Calculated properties

* interstitial O atom at the TiN(111)/Al3Sc(111) coincidence interface with N termination on the TiN side, one solute atom per 0.87 nm², matched at 1:4 surface cells, rotated by 0°, TiN strained by -3.4% and -3.4%: DFT-r2SCAN (remark: not checked against measurements; an idealized interface, with no sites tried inside the TiN; the fracture surfaces are metastable; the conductor would break within itself first) free-surface segregation energy from an interstitial site in bulk Al3Sc (negative if bound), solute on the TiN fracture surface 2.78 eV
* interstitial F at the coincidence interface of Al3Sc(111) with two sheets of graphene, one solute atom per 0.87 nm², matched at 3:16 surface cells, rotated by 30°, graphene strained by 1.8% and 1.8%: r2SCAN+rVV10 (remark: not checked against measurements; an idealized interface, with no sites tried inside the graphene) free-surface segregation energy from an interstitial site in bulk Al3Sc (negative if bound) (solute on the graphene fracture surface) 1.39 eV
* Al3Sc(111)/WC-type TaN(0001) CSL heterointerface (Ta-terminated TaN) with interstitial F, one solute atom per 0.87 nm², matched at 1:4 surface cells, rotated by 0°, TaN strained by -1.6% and -1.6%: DFT-r2SCAN (remark: not checked against measurements; an idealized interface, with no sites tried inside the TaN; the host has moments that may be an artifact; the conductor would break within itself first) free-surface segregation energy from an interstitial site in bulk Al3Sc (negative if bound), solute on the TaN fracture surface -3.06 eV
* interstitial N at the metastable form of the coincidence interface of Al3Sc(111) with N-terminated wurtzite AlN(000-1), one solute atom per 1.16 nm², matched at 4:13 surface cells, rotated by 13.9°, AlN strained by 3.2% and 3.2%: DFT-r2SCAN (remark: not checked against measurements; an idealized interface, with no sites tried inside the AlN; the clean interface may be only metastable; the fracture surfaces are metastable; the conductor would break within itself first) free-surface segregation energy from an interstitial site in bulk Al3Sc (negative if bound), solute on the Al3Sc fracture surface -1.73 eV
* interstitial B at the coincidence interface of Al3Sc(111) with Ti(0001), one solute atom per 0.87 nm², matched at 1:4 surface cells, rotated by 0°, Ti strained by -1.6% and -1.6%: DFT-r2SCAN (remark: not checked against measurements; an idealized interface, with no sites tried inside the Ti; a lower, rearranged form isn't counted; the conductor would break within itself first) free-surface segregation energy from an interstitial site in bulk Al3Sc (negative if bound), solute on the Al3Sc fracture surface -1.01 eV
* interstitial O at the coincidence interface of Al3Sc(111) with Si-terminated 3C-SiC(111), one solute atom per 1.16 nm², matched at 4:13 surface cells, rotated by 13.9°, SiC strained by 4.1% and 4.1%: DFT-r2SCAN (remark: not checked against measurements; an idealized interface, with no sites tried inside the SiC; the conductor would break within itself first) free-surface segregation energy from an interstitial site in bulk Al3Sc (negative if bound), solute on the Al3Sc fracture surface -1.64 eV